Calculated properties

Calculations on gaseous Ru(allyl)I⁻ (anion of: (allyl)iodoruthenium) with ωB97M-V//ωB97X-D3(BJ) yield a ground-state spin multiplicity of 2.
With ωB97M-V//ωB97X-D3(BJ), we obtain for gaseous Ga(SH) (name: (sulfanyl)gallium) a ground-state spin multiplicity of 1.